GAM gives tetragonal Na₂InNbO₄ (sodium indium niobium oxide) [I4̄2m] (remark: doubtful: it relaxed to a cell whose proportions differ from the given one's by over 8%) a harmonic average of the effective mass of holes over crystal directions of 2.236 m_0.

HISS predicts that FeGa2Te4 [P-42m] (remark: not the ground state) has a total magnetic moment per atom of 0.57 μB/atom.